First-principles data

monoclinic KPu2SnBr8 [P2/m] by HSE06 => calculated min. direct gap 0.10 eV
triclinic C12H16Br2CuN2O3 [P-1] by r2SCAN+rVV10 => calculated min. direct gap 1.53 eV
monoclinic BaV(PO4)2 [C2/m] by HSE06 => calculated min. direct gap 3.15 eV
monoclinic W2O3(PO4)2 [P21/m] by HSE06 => calculated min. direct gap 3.86 eV, calculated electronic band gap Eg with SOC included 3.82 eV, calculated direct band gap with SOC 3.85 eV